InO12Y7 [Pm]
functional: SevenNet-0 (machine-learned potential)
highest zone-centre vibration of the computed cell: 603.6 cm⁻¹

Sn2Si3CGe4 [Imm2], In substituting for Si (site 3 of 3), 1 in 9
functional: optB86b-vdW
remark: doubtful: it includes the strain energy of another functional's geometry
substitution energy: 0.48 eV

(100)-oriented AgCdLi2 surface [F-43m], 6.9 Å thick film
functional: GGA-PBEsol
calculated band gap: 0.00 eV

ordered GeTe0.625Se0.375, 2D slab
functional: GGA-PBE
mean distance to the nearest neighbour: 2.640 Å
height between the outermost atoms: 3.109 Å
lattice constant a: 8.693 Å
lattice constant b: 16.57 Å
mean distance from Te to its 3 nearest neighbours: 2.827 Å
mean distance from Se to its 3 nearest neighbours: 2.624 Å

Ti4NbN5 [I4/m], (100) surface, 6.8 Å film
functional: GGA-PBE
surface energy: 1.74 J/m²

(010)-oriented CaHfSi2 surface [Amm2], 8.0 Å thick film
functional: rVV10
work function: 3.85 eV

GdY [P-6m2]
functional: GGA-PBEsol
volume: 31.1 Å³ per atom

CaLi2RbSe4 [Cm], Rb(i)^0 center, simulation box of 32 atoms
functional: DFT-LDA
density of states within about 0.4 eV of the Fermi level: 0.101 states/eV per atom

(100)-oriented ordered Hf0.5Zr0.5N surface [Pmmn], 7.9 Å thick film
functional: GGA-PBEsol
surface energy: 2.83 J/m²

S5SeSn3 [P3m1], Te(S) center (site 2 of 5), 1 in every 20 substituted
functional: PBE+D3(BJ)
lattice constant a: 3.713 Å
lattice constant c: 17.80 Å
mean distance from the doped site to its 3 nearest neighbours: 2.865 Å
change in volume per atom: 1.929 %

C2Hf5N3 [C2/m], B(N) center (site 1 of 2), 1 in every 9 substituted
functional: MACE-MPA-0 (machine-learned potential)
substitution energy: 2.78 eV

B4ThW [Cmmm], Fe(W) center, 1 in every 4 substituted
functional: r2SCAN+rVV10
density of states within about 0.4 eV of the Fermi level: 0.240 states/eV per atom
spin polarisation near the Fermi level: -1.89 %
net spin moment of the cell: 3.673 μB
largest spin moment on one atom: 2.742 μB

CGeO16Si4Sn2 [C2]
functional: MACE-MPA-0 (machine-learned potential)
formation energy: -2.17 eV per atom

(100)-oriented BaO4RuSr surface [I4mm], 7.8 Å thick film
functional: MACE-MPA-0 (machine-learned potential)
surface energy: 0.87 J/m²

FeZr2 [I4/mcm], H(i)^0 center, Zr-rich limit, 24-atom supercell
functional: SevenNet-0 (machine-learned potential)
formation energy: -0.31 eV

La4O2SSe3 [Pmc21]
functional: SevenNet-l3i5 (machine-learned potential)
shear modulus (Hill average): 18.21 GPa
Young's modulus (Hill average): 49.21 GPa
highest zone-centre vibration of the computed cell: 405.5 cm⁻¹
energy of mixing from La2OS2 and La2OSe2 in the Pnma structure: 3.437 meV/atom
Poisson's ratio (Hill average): 0.351
longitudinal speed of sound in a polycrystal: 3.763 km/s